Task: estimate the PBEsol ΔSCF on r2SCAN geometries result for a defect pair of a vacant Mo site and a Re-on-Mo substitution in 2H-MoS₂ [No. 194] (2H polytype, at the measured lattice, charge -1, atom: Re with 6 S at 2.36 to 2.39 Å, part of the defect) (remark: such values missed their lab check, which had only other elements; the frozen core may make Re's shifts too large).
Answer: Re 4f core-level binding energy shift relative to substitutional Re on the Mo site in charge state +1 -1.36 eV